formula; symmetry; case; expt.; theory; remark; result
AgPdHfSi₂; I4̄m2, No. 119; constrained to the HfPdCuSi₂ lattice; -; HSE; -; DOS near EF (about ±0.2 eV) 0.216 states/eV per atom
AgPd₈; I4/mmm, No. 139; -; -; EAM (force field); -; bulk elastic modulus 183 GPa
ZnYMgGe₂; P3m1, No. 156; -; -; GGA-PBEsol; -; ρ(300 K) 18.1 μΩ cm
V₂TaC₂; R3̄m, No. 166; -; -; TPSS; -; ΔEf -0.59 eV per atom
Rb2HCl; P4/mmm; -; -; DFT-LDA; -; "shear modulus (VRH average) 9.66 GPa; Young's modulus E in the Hill approximation 24.76 GPa; max. Γ phonon freq. (computed cell) 441.1 cm⁻¹; alloy formation enthalpy from the Fm3̄m parent compounds RbCl and RbH 29.88 meV atom⁻¹; Poisson's ratio (Voigt–Reuss–Hill average) 0.281; polycrystalline longitudinal elastic wave velocity vl 3.333 km/s"
SbAlF₆; R3̄, No. 148; constrained to the IrAlF₆ lattice; -; r²SCAN; -; "average distance from each atom to its closest neighbor 1.834 angstrom; mean distance between the antimony site and the 6 closest atoms 2.191 angstrom"
PbGa₂Ni₂; P3̄m1, No. 164; -; -; r²SCAN; -; DOS near EF (about ±0.2 eV) 0.260 states/eV per atom
zinc oxide (ZnO); R3m, No. 160; uniaxial [0001] strain of +4.5%; unstrained ZnO (hexagonal, P63mc): band gap 3.3 eV; DD-PBE0; -; calculated direct band gap 2.131 eV
B2 PdCu; Pm-3m; at 12 GPa; -; r²SCAN; -; "DOS near EF (about ±0.2 eV) 0.784 states/eV per atom; average Fermi velocity 3.605 10⁵ m/s"
Cd5Se3Te2; C2/m; -; -; DFT-LDA; doubtful: it includes the strain energy of another functional's geometry; ΔEf -0.37 eV per atom
Sn₂ZrS₅Se; P3m1, No. 156; ε_biax = +1.6% in the (0001) plane; -; rVV10; -; average volume per atom 24.4 Å³/atom
Ru₂VTiSi₄; P4/mmm, No. 123; constrained to the TiVNi₂Si₄ lattice; -; HSE; -; "DOS near EF (about ±0.2 eV) 0.386 states/eV per atom; spin polarization P close to the Fermi level -8.53 %; highest spin moment of any atom 1.635 μB"